First-principles data

We ran TASK on r2SCAN geometries on 3C-SiC (space group F-43m) with 1.56% of the C atoms replaced by Ga (7.6×10²⁰ cm⁻³) (periodic array of neutral dopants, at the undoped r2SCAN lattice, no spin-orbit coupling) (remark: not checked against measurements) and found that its shift on doping of the lowest level into which the conduction band edge splits (minority spin) is -0.078 eV, its spectral weight of the lowest level into which the conduction band edge splits (minority spin) is 32 %, its shift on doping of the second-lowest level into which the conduction band edge splits (minority spin) is 0.064 eV and its spectral weight of the second-lowest level into which the conduction band edge splits (minority spin) is 66 %. When Sb-doped 4H-SiC (P6₃mc, 3.0×10²¹ cm⁻³, 6.25% of C sites substituted) (periodic array of neutral dopants, site beside 4 Si (hexagonal), at the undoped r2SCAN lattice, site symmetry 3m, no spin-orbit coupling) is calculated with TASK on r2SCAN geometries (remark: not checked against measurements; another form is close in energy, and other methods may prefer it; the conduction band edge is ill-defined), the shift on doping of the lowest level into which the conduction band edge splits (majority spin) is -0.360 eV, the spectral weight of the lowest level into which the conduction band edge splits (majority spin) is 15 %, the shift on doping of the second-lowest level into which the conduction band edge splits (majority spin) is 0.133 eV, the spectral weight of the second-lowest level into which the conduction band edge splits (majority spin) is 42 %, the shift on doping of the third-lowest level into which the conduction band edge splits (majority spin) is 0.359 eV and the spectral weight of the third-lowest level into which the conduction band edge splits (majority spin) is 19 %.